Calculations on Ta11TiAl3C9 [Cm] (close pair) with r²SCAN yield an electronic density of states near the Fermi level (within about 0.4 eV) of 0.275 states/eV per atom.

Calculations on V_La× (12-fold site) in La₃PdIn₁₁ intermetallic [P4/mmm] (30-atom supercell) with GGA-PBEsol yield an electronic density of states near the Fermi level (within about 0.4 eV) of 0.491 states/eV per atom.

With GGA-PBEsol, we obtain for Bi_Sc in rock-salt ScSe [Fm3̄m] (1-in-16 replacement) an electronic density of states near the Fermi level (within about 0.4 eV) of 0.678 states/eV per atom.

Calculations on AlIn₂BSb₄ [P1] with HSE yield an electronic density of states near the Fermi level (within about 0.4 eV) of 0.038 states/eV per atom.

With GGA-PBEsol, we obtain for Pt substituting for Ir in Sc4Ir2In [R-3m] (1 in 8) an electronic density of states near the Fermi level (within about 0.4 eV) of 0.612 states/eV per atom.

Calculations on rhombohedral perovskite CuLaO₃ with MS-PBEl yield an electronic density of states near the Fermi level (within about 0.4 eV) of 0.239 states/eV per atom.

With WC, we obtain for Zr₃Ir₄ intermetallic [R3̄] an electronic density of states near the Fermi level (within about 0.4 eV) of 0.602 states/eV per atom.

Calculations on V_Ir× (next to 8 Ir and 5 Si) in iridium cobalt silicide (Ir₃CoSi₂) [Pmc2₁] (24-atom supercell) with r²SCAN yield an electronic density of states near the Fermi level (within about 0.4 eV) of 0.529 states/eV per atom, a spin polarization near the Fermi level of -13.90 %, a total spin magnetic moment of the cell of 6.082 Bohr magnetons and a maximum local spin moment of 1.618 Bohr magnetons.

With r²SCAN, we obtain for Pt_Pd in HfPd intermetallic [Cmcm] (1-in-12 replacement) an electronic density of states near the Fermi level (within about 0.4 eV) of 0.578 states/eV per atom.

Calculations on v_V× in VCo₄Al₅ intermetallic [P4/mmm] (40-atom supercell) with r²SCAN yield an electronic density of states near the Fermi level (within about 0.4 eV) of 0.448 states/eV per atom.

Calculations on Ti_Mo× in TiTaMo₂Co₁₂ intermetallic [P6̄m2] (48-atom supercell) with r2SCAN+SOC yield an electronic density of states near the Fermi level (within about 0.4 eV) of 0.882 states/eV per atom.

With HISS, we obtain for HfNb2C3 [P-3m1] an electronic density of states near the Fermi level (within about 0.4 eV) of 0.224 states/eV per atom.

Calculations on Ag₅Sn intermetallic [C2/m] with WC yield an electronic density of states near the Fermi level (within about 0.4 eV) of 0.267 states/eV per atom.

With GGA-PBEsol, we obtain for MnFeAl2 [Fm-3m] an electronic density of states near the Fermi level (within about 0.4 eV) of 0.991 states/eV per atom, a spin polarization near the Fermi level of -73.54 % and a maximum local spin moment of 2.154 Bohr magnetons.

Calculations on Sn_Si (5-fold site) in strontium platinum nickel silicide (Sr₂Pt₄NiSi₃) [P4̄m2] (1-in-12 replacement) with GGA-PBEsol yield an electronic density of states near the Fermi level (within about 0.4 eV) of 0.645 states/eV per atom.

With GGA-PBEsol, we obtain for calcium iridium gold germanide (Ca₂Ir₃AuGe₄) [P4̄m2] an electronic density of states near the Fermi level (within about 0.4 eV) of 0.550 states/eV per atom.